Simulation summary

Formula	System	Method	Remark	Stable charge state across the Si0.25Ge0.75 band gap [e]
Ge dangling-bond centre with two Ge and one Si neighbours near the interface of SiO2 and relaxed Si0.25Ge0.75(001)	0.5 Å from interface 2 on the Si0.25Ge0.75 side	TASK	one site in one model; shallow levels aren't counted	-1